DFT results

Q: What does r2SCAN ΔSCF on r2SCAN+rVV10 geometries give for a surface Pd atom (bonded to 9 Pd, and to C and W of the adsorbate; level with the adsorbate-free surface's top heavy atom) beside reacted W(CO)6 (split into C5O5W (on Pd) and CO (on Pd)) on bare (111)-oriented palladium surface (surface coverage 0.95 nm⁻²) (remark: its lab check passed, but had no case like this; other products may be lower)?
A: The Pd 3d5/2 core-level binding energy relative to E<sub>F</sub> (calibrated against one experimental peak) is 335.83 eV, the palladium 3d5/2 core-electron binding energy shift (ΔCEBE) from the same level in the substrate is 0.74 eV, the initial-state term of ΔE<sub>B</sub>(Pd 3d5/2) relative to the substrate line is 0.40 eV and the final-state contribution to the Pd 3d5/2 core-level shift relative to the substrate peak is 0.34 eV.